{"formula": "Al2NP", "sg": "Pmc2_1", "case": "-4.5% uniaxial strain along [010]", "xc": "SevenNet-l3i5+D3(BJ) (machine-learned potential)", "cell volume per atom [Å³/atom]": 14}
{"formula": "Ti3CuAl2", "sg": "Pm", "xc": "hybrid DFT (HSE06)", "remark": "doubtful: it includes the strain energy of another functional's geometry", "heat of formation [eV/atom]": -0.2}